Simulation summary

Cu (Fm-3m), ordered alloy with Hf on 1 of 16 Cu sites, neutral Cu15Hf cell of symmetry Im-3m; GGA-PBEsol; average lattice parameter a referred to the host unit cell: 3.629 Å
molybdenum (Im3̄m), ordered alloy formed by replacing 1 out of every 16 Mo atoms with Re, charge-neutral Mo₁₅Re cell with Pm-3m symmetry; GGA-PBEsol; average lattice parameter a referred to the host unit cell: 3.128 Å